Calculated properties

compound, space group, theory, result
Na6MnTe4, P63mc, r2SCAN+rVV10, mean Bader basin volume (Na) 10.9 Å³; mean Bader basin volume (Mn) 16.2 Å³; mean Bader basin volume (Te) 60.5 Å³
MnInCrO4, Imma, r2SCAN+U, mean Bader basin volume (Mn) 12.6 Å³; mean Bader basin volume (In) 11.3 Å³; mean Bader basin volume (Cr) 7.9 Å³; mean Bader basin volume (O) 13.0 Å³